Computed values

G₀W₀@r2SCAN run on chalcopyrite LiGaTe2 (space group I-42d, no. 122) finished: theoretical G0W0 band gap = 2.96 eV [measured: band gap = 2.31 eV (chalcopyrite)]
r2SCAN, against HSE06's band edges run on Ti2Sn3O10 (space group Cmm2, no. 35), point defect Fe_Ti finished: defect donor level below the conduction band edge = 2.39 eV, energy of the defect's acceptor level (E_VBM = 0) = 1.33 eV, deepest defect transition level, from the nearer of the VBM and CBM = 1.33 eV
r2SCAN run on Sr24Hf3MoO32 (space group P4/mmm, no. 123) finished: ρ_calc = 5.20 g cm⁻³, energy relative to competing phases = 35 meV per atom, cohesion energy = 5.73 eV/atom
r2SCAN+rVV10 run on (010) Pb15VS48 surface (space group P1, no. 1) (remark: may be polar) finished: γ_surf = 0.24 J/m²
r2SCAN run on Pd2Te (space group Pnma, no. 62) finished: volume per atom = 19.0 Å3/atom
r2SCAN run on (10-11) Ru surface finished: γ_surf = 3.16 J/m²
r2SCAN run on (110) GaO surface (space group Imm2, no. 44) finished: IP = 5.82 eV
r2SCAN+rVV10 run on CdZnSe2 (space group P-4m2, no. 115) finished: particle elongation (Gibbs–Wulff construction) = 1, ECS flatness = 1.02, relative area of the most exposed facet family in the Wulff construction = 67 %, weighted surface energy of the Wulff shape = 0.502 J/m², formation energy of a 5-nanometer particle = -0.659 eV/atom, Wulff shape sphericity Ψ = 0.91
r2SCAN run on FeIr4 (space group I4/m, no. 87), dilute-limit As incorporation finished: E_sol(As) = 1.14 eV, ΔH_sol(As) at saturation = 1.96 eV, volume change per As solute atom = 1.4 Å3
r2SCAN+rVV10 run on ZnInAsS (space group R3m, no. 160) finished: ρ_calc = 4.97 g cm⁻³, energy relative to competing phases = 114 meV per atom, cohesion energy = 3.16 eV/atom
r2SCAN run on LaAu2Zn4 (space group P42/mnm, no. 136), neutral point defect v_Zn, Zn-rich conditions finished: ΔE_f = 0.79 eV
G₀W₀@r2SCAN, with the vacuum from r2SCAN run on (0001) Y6TeO12 surface (space group R-3, no. 148) finished: electron affinity from one-shot GW = 2.36 eV, G0W0 ionization potential of the most stable surface = 7.85 eV
r2SCAN run on Ba8GeW16O51(TeO3)7 (space group Cm) finished: ρ_calc = 6.64 g cm⁻³, energy relative to competing phases = 12 meV per atom, cohesion energy = 5.84 eV/atom
G₀W₀@r2SCAN run on LaSm3O6 (space group Cm, no. 8) (remark: 4f levels left out) finished: theoretical G0W0 band gap = 5.81 eV
r2SCAN+rVV10 run on (11-22) CdS surface (space group P63mc, no. 186) finished: γ_surf = 0.65 J/m²
r2SCAN+rVV10 run on RbIn4 (space group I4/mmm, no. 139) finished: incompressibility = 34 GPa
r2SCAN run on (110) Zn8Ta15WN32 surface (space group Cm, no. 8) finished: γ_surf = 1.48 J/m²
r2SCAN+rVV10 run on HoAgBi2 (space group P4/nmm) finished: volume per atom = 25.5 Å3/atom
HSE06 run on NdSiS3 (space group P21/c) (remark: 4f levels left out) finished: theoretical smallest direct gap = 3.25 eV, theoretical SOC-corrected band gap = 3.03 eV
r2SCAN+rVV10 run on LaIn3S6 (space group P21/m) finished: formation energy per atom = -1.20 eV/atom
r2SCAN run on (310) low-temperature V3O5 surface finished: γ_surf = 1.21 J/m²
r2SCAN run on Ba3Sc4O9 (space group R-3m, no. 166) finished: volume per atom = 14.4 Å3/atom
r2SCAN+U run on Fe11Ti5O24 (space group P1, no. 1) finished: maximum atomic magnetic moment μ_max = 3.92 μB, saturation magnetization = 0.56 T, min(E_non-FM) − E_FM = -91 meV per magnetic atom
r2SCAN run on CdIn2Se2S2 (space group F-43m, no. 216) finished: volume per atom = 25.0 Å3/atom